## clean Cu(111) surface, bis(cyclopentadienyl)dimethylhafnium adsorbed on a full inhibitor layer of 3-hexyne (bound by hexyne → C6H9* + ½ H2; 2.7 per nm²), less one molecule per cell,, 1.48 nm² periodic slab model
transition-state theory on r²SCAN+rVV10 results
remark: not checked against measurements; with estimated vibrations
Arrhenius Ea for molecular desorption at 250 °C: 0.88 eV
lg(A/s⁻¹) for desorption of the undissociated molecule, T = 250 °C: 17.8
base-10 logarithm of the rate constant for desorption of the intact molecule in s⁻¹ at 150 °C: 7.3
base-10 logarithm of the rate constant for desorption of the intact molecule in s⁻¹ at 250 °C: 9.3
base-10 logarithm of the rate constant for desorption of the intact molecule in s⁻¹ at 350 °C: 10.7

## clean Mo(110) surface, reaction MoF6 → MoF5* + F* at a full inhibitor layer of 3-hexyne (bound by hexyne → C6H9* + ½ H2; 3.3 per nm²), 1.54 nm² periodic slab model
r²SCAN+rVV10 results
remark: not checked against measurements
reaction energy from the separated reactants to the adsorbed products: -2.46 eV

## amorphous TiO2 carrying chemisorbed O-Mo(PhEt)(PhEt·H)* (from Mo(PhEt)2 + O-H*, H added to one PhEt), 4.1 OH per nm², H2 adsorbed, 1.46 nm² periodic slab model
transition-state theory on rev-vdW-DF2//r²SCAN+rVV10 results
remark: not checked against measurements; one patch of a glass that a learned potential made; the precursor's own reaction is doubtful
base-10 logarithm of the rate constant for desorption of the intact molecule in s⁻¹ at 150 °C: 12.2
base-10 logarithm of the rate constant for desorption of the intact molecule in s⁻¹ at 250 °C: 12.2
base-10 logarithm of the rate constant for desorption of the intact molecule in s⁻¹ at 350 °C: 12.2
base-10 logarithm of the rate constant for desorption of the intact molecule in s⁻¹ at 450 °C: 12.2

## amorphous MoO3 with 4.1 OH per nm² (a model of molybdenum's native oxide), carrying the product of O-H* + Ru(dmpd)2 → O-Ru(dmpd)* + Hdmpd, reaction Ru(dmpd)* + H2 → RuH(dmpd)* + H* (with that H on an atom that held the fragment), 1.46 nm² periodic slab model
optB88-vdW//r²SCAN+rVV10 results
remark: not checked against measurements; one patch of a glass that a learned potential made; the precursor's own reaction is doubtful
reaction energy from the separated reactants to the adsorbed products: -0.36 eV

## Si(100)-(2×1), with one NH2 and one H on each dimer, and every NH2 on the same side of the row, reaction N-H* + Hf(NEtMe)4 → N-Hf(NEtMe)3* + HNEtMe (Hf(NEtMe)4 = tetrakis(ethylmethylamido)hafnium), 1.18 nm² cell
r²SCAN+rVV10 results
remark: this method missed its lab check on barriers; crowded by its periodic images
activation energy from the adsorbed state: 0.33 eV
transition-state energy referenced to the reactants at infinite separation: -0.65 eV

## (0001) face of ruthenium with atomic oxygen adsorbed in one of every four hcp hollows (2×2 periodicity), reaction Ru(tmm)(CO)3 → C7H5O3Ru* + H* (by C-H scission, on the surface's metal atoms; Ru(tmm)(CO)3 = tricarbonyl(trimethylenemethane)ruthenium) at a full inhibitor layer of aniline (bound by aniline → C6H6N* + ½ H2; 4.0 per nm²), 1.76 nm² periodic slab model
r²SCAN+rVV10 results
remark: an unconfirmed saddle; includes a rearrangement of the surface; the inhibitors move aside, over an unknown barrier
atoms-in-molecules (AIM) charge of the reacting Ru atom at the transition state: 0.16 e
atoms-in-molecules (AIM) charge of the reacting C atom at the transition state: -0.31 e
atoms-in-molecules (AIM) charge of the reacting H atom at the transition state: -0.06 e

## clean W(110) surface, (cyclopentadienyl)tris(dimethylamido)hafnium adsorbed on a full inhibitor layer of (dimethylamino)dimethyl(octyl)silane (bound by SiMe2(nOct)(NMe2) → SiC11H26N* + CH3*; 1.3 per nm²), 1.48 nm² periodic slab model
rev-vdW-DF2//r²SCAN+rVV10 results
remark: not checked against measurements
energy change on adsorption of the intact molecule (negative if bound): -0.83 eV

## Si0.5Ge0.5(100)-(2×1):H (1 H per dimer atom), SiCl4 adsorbed, at a gas pressure of 10 Pa, in a 1.22 nm² simulation cell
transition-state theory on HSE06-D3(BJ)//r²SCAN+rVV10 results
remark: not checked against measurements; one random arrangement of the alloy
log10 θ_mol,eq (fractional, non-reactive) at 250 °C: -7.8

## amorphous HfO2 with 6.7 OH per nm², reaction [C4H9S]* + ZnEt2 → Et* + [C4H9S]ZnEt (ZnEt2 = diethylzinc) at a full inhibitor layer of butanethiol (bound by BuSH + OH* → C4H9S* + H2O; 3.3 per nm²), 1.19 nm² cell
ωB97M-V//r²SCAN+rVV10 results
remark: not checked against measurements; one patch of a glass that a learned potential made
energy of the separated products relative to the separated reactants: 0.84 eV

## TiN(100) (clean surface), Mo(CO)6 adsorbed on a full inhibitor layer of trimethoxy(propyl)silane (bound by Si(nPr)(OMe)3 → SiC5H13O2* + CH3O*; 1.7 per nm²), less one molecule per cell,, at a gas pressure of 10 Pa, in a 1.78 nm² simulation cell
transition-state theory on rev-vdW-DF2//r²SCAN+rVV10 results
remark: not checked against measurements; the adsorbed precursor has a lower state, perhaps behind a barrier; with estimated vibrations
log10 θ_mol,eq (fractional, non-reactive) at 250 °C: -6.9

## dried a-SiO2 with strained, exposed Si sites and 1.4 free OH/nm², bis(ethylcyclopentadienyl)ruthenium adsorbed on a full inhibitor layer of aniline (bound by aniline → C6H6N* + H*; 1.4 per nm²), at a gas pressure of 10 Pa, in a 1.45 nm² simulation cell
transition-state theory on r²SCAN+rVV10 results
remark: not checked against measurements; one patch of a glass that a learned potential made; the slab has a lower form; with estimated vibrations
log10 θ_mol,eq (fractional, non-reactive) at 250 °C: -5.9

## amorphous Al2O3 with 7.2×10¹⁴ OH/cm², reaction O-H* + MoO2(acac)2 → O-MoO2(acac)* + Hacac (MoO2(acac)2 = bis(acetylacetonato)dioxomolybdenum) at a full inhibitor layer of (dimethylamino)trimethylsilane (bound by SiMe3(NMe2) + H* → SiC3H9* + C2H7N; 2.7 per nm²), at a gas pressure of 10 Pa, in a 1.11 nm² simulation cell
transition-state theory on HSE06-D3(BJ)//r²SCAN+rVV10 results
remark: not checked against measurements; from a constrained structure, not a true saddle; one patch of a glass that a learned potential made; the slab has a lower form; the true top may be higher; with estimated vibrations
Arrhenius activation energy Ea with the adsorbed state as initial state, T = 250 °C: 1.62 eV
log k (base 10, k in s⁻¹) for the surface reaction from the adsorbed state at 250 °C: -5.5
log10 of the backward rate constant (s⁻¹) at 250 °C: -1.4
log10 γ (γ = reaction probability per collision) at 250 °C: -15.5